First-principles data

[harmonic transition-state theory on r2SCAN+rVV10//rev-vdW-DF2] loss of a C atom from CCHCCHCHCC* to the Ru(10-11) surface, leaving CHCCHCHCC* + C* (remark: the same calculation in rev-vdW-DF2 missed its lab check on barriers): log10 of the forward rate constant in s⁻¹ at 200 °C = 3.9, log10 of the forward rate constant in s⁻¹ at 300 °C = 5.6, log10 of the forward rate constant in s⁻¹ at 400 °C = 6.8, common logarithm of the rate constant of the back reaction in s⁻¹ per site, at 300 °C and unit coverages = -1.8
[harmonic transition-state theory on optB88-vdW//rev-vdW-DF2] MoO2Cl2(a) → MoO2Cl(a) + Cl(a) on the Mo(321) facet (remark: the same calculation in rev-vdW-DF2 missed its lab check on barriers; it probably has a faster way to split; no saddle, as the path falls straight to the products): log10 of the forward rate constant in s⁻¹ at 200 °C = 10.9, log10 of the forward rate constant in s⁻¹ at 300 °C = 11.3, log10 of the forward rate constant in s⁻¹ at 400 °C = 11.5, common logarithm of the rate constant of the back reaction in s⁻¹ per site, at 300 °C and unit coverages = 5.0, log10 of the probability of reaction per surface impingement from the gas at 300 °C = 0.0